PBE predicts that Rh2Ta (Pnma) has a density of 13.99 g/cc, a formation energy with respect to competing phases of -12 meV/atom, an E_coh per atom of 7.11 eV/atom and a DOS at E_F of 0.62 per eV per atom.
r2SCANh gives Li5Ni3O8 (R-3m) a computed bandgap of 0.00 eV.
HSE06 gives Cu2K2GeS4 (P1) a net magnetic moment μ of 0.00 Bohr magnetons per atom.
r2SCAN predicts that LiTaWO6 (P312) has a net magnetic moment μ of 0.00 Bohr magnetons per atom.
r2SCAN+rVV10 gives TiKCl3 (Pnma) a volume of 24.8 A^3/atom.
r2SCAN predicts that MnMgF4 (I41md) has a density of 3.60 g/cc and an E_coh per atom of 4.76 eV/atom.
r2SCAN+rVV10 predicts that NbSr2O3N (Cmcm) has a volume of 14.7 A^3/atom.
isotropic Eliashberg theory in PBEsol predicts that CoTe (P63/mmc) has a T_c (isotropic Migdal–Eliashberg) of 0.1 K.
When FeF3 (R-3c) is measured, the Néel temperature is 362.4 K (rhombohedral, Mossbauer). r2SCAN+U fit to orders, Monte Carlo gives rhombohedral ferric fluoride (transition: Néel) an antiferromagnetic ordering temperature T_N by total-energy mapping of 378 K.
As measured, CoPdO2 (R-3m) has a bulk modulus of 224 GPa (delafossite, 3rd-order Birch-Murnaghan fit, high-pressure XRD). r2SCAN predicts that delafossite palladium cobalt oxide (R-3m) has a bulk modulus B_0 of 229 GPa.
r2SCAN predicts that Al3PSe3 (Amm2) has a formation energy of -0.92 eV/atom.
PBE+U gives Cs2CrCl4 (dicesium chromium tetrachloride) (Cmce) a formation energy of -1.91 eV/atom.
r2SCAN+rVV10 gives MnMgS2 (R-3m) a density of 3.43 g/cc, a formation energy with respect to competing phases of 23 meV/atom and an E_coh per atom of 4.24 eV/atom.
PBE predicts that CuLiNa2S2 (Ibam) has a volume of 17.3 A^3/atom.
r2SCAN gives ThCu2P2 (P-3m1) (remark: the crystal is unstable) a −ΔE_rxn for O2 uptake of 9.30 eV per molecule.
HSE06 predicts that TiSiO4 (titanium orthosilicate) (I-4) has a computed E_g^dir of 6.12 eV.